Calculated properties

Neutral interstitial F in rhombohedral ScYO3 (R-3) (40-atom host supercell) was studied in LC-ωPBE, where its computed highest occupied to lowest unoccupied eigenvalue gap equals 8.486 eV, its net spin magnetisation per cell equals 1 μ_B and its maximum atom-resolved spin moment equals 0.804 μ_B.
the rhombohedral Sr2Ba5 (11-20) surface (R-3m) (10.2 Å slab) was studied in HSE06 (remark: doubtful: it includes the strain energy of another functional's geometry), where its surface energy equals 0.31 J/m².
Within r²SCAN, the neutral In vacancy (4-fold site) in trigonal Sn2PdAu3In3 (P3m1) (36-site supercell, all Δμ = 0 relative to the elemental phases) (remark: doubtful: a reported test of magnetic order or of stability may not show what is said of it) is found to have an E_f of 0.74 eV.
Within r²SCAN, P incorporated on the N sublattice (next to 4 In and 2 Sc) in monoclinic In3Sc4YN8 (P2/m) (1 in every 16 substituted) is found to have a unit cell dimension a of 7.992 angstrom, a b-axis length of 3.306 angstrom, a lattice parameter c of 8.149 angstrom, a mean dopant-site bond length (CN = 6) of 2.497 angstrom and a volumetric strain based on volume per atom of 4.138 %.
orthorhombic Pt4Ni3Fe2 (Fmm2) was studied in PBEsol+DMFT, where its max. long-lived d moment (PM state) equals 2.652 μ_B and its highest instantaneous on-site magnetic moment of the d electrons equals 2.859 μ_B.
Within r2SCAN+D3(BJ)-ATM+SOC, neutral interstitial B in monoclinic Hf5Te8 (C2/m) (26-atom host supercell) is found to have a density of states within about 0.4 eV of the Fermi energy of 0.436 states/eV per atom.
Within MS-B86bl, monoclinic PtCoGe2 (P2_1/m) is found to have a density of states within about 0.4 eV of the Fermi energy of 0.272 states/eV per atom.
Within MS-B86bl, the (0001) surface of Ga2PAs (R-3m) (13.0 Å film) (remark: doubtful: it includes the strain energy of another functional's geometry) is found to have a surface energy of 1.38 J/m².
Hf incorporated on the Ti sublattice in monoclinic Bi4Ti (C2/c) (1 in every 6 substituted) was studied in r2SCAN+SOC, where its density of states within about 0.4 eV of the Fermi energy equals 0.673 states/eV per atom.
The neutral Ti vacancy in tetragonal GaTiMg2 (P4/mmm) (32-atom host supercell) was studied in PBEsol, where its density of states within about 0.4 eV of the Fermi energy equals 0.593 states/eV per atom.
Within r2SCAN+SOC, the monoclinic TaTi2Zr3N6 (010) surface (C2/m) (9.4 Å slab) is found to have a density of states within about 0.2 eV of the Fermi energy of 0.411 states/eV per atom.
Within HISS, monoclinic InSn2AgTe4 (P2/m) is found to have a density of states within about 0.4 eV of the Fermi energy of 0.294 states/eV per atom.
hexagonal HfSc2B6 (P6/mmm) was studied in PBEsol, where its volume equals 9.8 Å^3/atom.
Within LDA, Ru incorporated on the In sublattice (site 2 of 3) in monoclinic AlIn2P3 (C2) (1 in every 16 substituted) is found to have a computed widest gap in the density of states around E_F of 0.461 eV and a computed highest occupied to lowest unoccupied eigenvalue gap of 0.000 eV.
Within HISS, the rhombohedral Ga3InP3As (11-20) surface (R3m) (9.9 Å slab) is found to have an E_vac − E_CBM of 4.05 eV.
L11 CuAu was studied in HSE06, where its density of states within about 0.2 eV of the Fermi energy equals 0.242 states/eV per atom and its average Fermi velocity equals 13.83 10⁵ m/s.
the wolframite NbInO4 (010) surface (17.4 Å slab) was studied in HSE06, where its computed band gap E_g equals 4.85 eV.
Within HSEsol, a film, in (100) orientation, of Ag3Au2 (thickness: approx. 10 Å) is found to have a computed band gap E_g of 0.00 eV.
The neutral Pd vacancy (site 3 of 3) in orthorhombic Pd5V3 (Cmmm) (in the vanadium-rich limit, using a cell of 32 atoms) was studied in MACE-MPA-0 (machine-learned potential), where its E_f equals 1.84 eV.
In incorporated on the Al sublattice (site 1 of 3) in tetragonal Al5NiPd4 (P4/mmm) (1 in every 20 substituted) was studied in r²SCAN, where its density of states within about 0.4 eV of the Fermi energy equals 0.331 states/eV per atom.
Sn incorporated on the Sb sublattice (next to 3 Hf and 2 Mo) in monoclinic MoHfSb4 (Cm) (1 in every 32 substituted) was studied in BEEF-vdW, where its computed highest occupied to lowest unoccupied eigenvalue gap equals 0.000 eV.
The neutral Pt vacancy (next to 1 As and 7 Pt) in monoclinic Pt8Ba2As (Cm) (33-site supercell, all Δμ = 0 relative to the elemental phases) was studied in SevenNet-0 (machine-learned potential), where its E_f equals 1.27 eV.
monoclinic Ni2TiTe3 (P2_1/m) was studied in HSE06, where its density of states within about 0.4 eV of the Fermi energy equals 0.527 states/eV per atom.
hexagonal Pt3B (P6_322) was studied in WC, where its density of states within about 0.4 eV of the Fermi energy equals 0.420 states/eV per atom.
SnSiO4 (F-43m) was studied in MACE-MPA-0 (machine-learned potential), where its volume equals 22.9 Å^3/atom.
Au substituting for Mg in Mg2CdS2Se (Cmc21) (1 in 12) was studied in mBJ, where its net spin magnetisation per cell equals 1 μ_B and its maximum atom-resolved spin moment equals 0.297 μ_B.
the hexagonal BaLiP (11-20) surface (P-6m2) (17.5 Å slab) was studied in LAK, where its ionization potential (IP) equals 2.89 eV.
Within MACE-MPA-0 (machine-learned potential), orthorhombic OsNaO3 (Pnma) (remark: without LO-TO splitting) is found to have a highest-frequency Γ mode without LO–TO splitting of 692 1/cm.
Within HSE06, the rhombohedral InSbSnS (11-20) surface (R3m) (7.1 Å slab) is found to have a computed direct band gap of 1.071 eV.
Within r²SCAN, the hexagonal Al6RuSi2 (10-10) surface (P-62m) (17.5 Å slab) is found to have a density of states within about 0.2 eV of the Fermi energy of 0.216 states/eV per atom.
Within HSE06, W substituting for Ta (16-fold site) in Ta3Nb3Co7 (R3m) (1 in 12) is found to have a density of states within about 0.4 eV of the Fermi energy of 0.666 states/eV per atom.
Within r2SCAN+SOC, the tetragonal Pt5MoV4 (110) surface (P4/mmm) (7.6 Å slab) is found to have a work function of 4.82 eV.